DFT results

Q: What does HSE06 give for the C_O–Cl_O center in monoclinic ZrO₂ (charge 0, spin 1/2, on the O site with 4 Zr at a mean 2.21 Å and the O site with 3 Zr at a mean 2.09 Å, about C1 symmetry, nucleus: Zr with 6 O at 2.03 to 2.22 Å and 1 Cl at 2.44 Å, 4.71 Å from the atom with the most spin) (remark: this charge is never the stable one; the sign means little, as η is near 1)?
A: The quadrupolar coupling constant of ⁹¹Zr is -23.5 MHz and the asymmetry parameter η is 0.93.

Q: What does PBEsol on HSE06 geometries give for Al on Zr's site next to N on O's site in HfZrO4 (Pc) (polar orthorhombic phase, Hf and Zr in alternate (001) planes, charge +1, spin 1/2, on the O site with 1 Hf and 2 Zr at a mean 2.11 Å, about C1 symmetry, nucleus: Zr with 7 O at 2.09 to 2.31 Å, 3.13 Å from the atom with the most spin)?
A: The quadrupolar coupling constant of ⁹¹Zr is 23.5 MHz and the N↑ − N↓ in the atom's Voronoi cell is 0.010 electrons.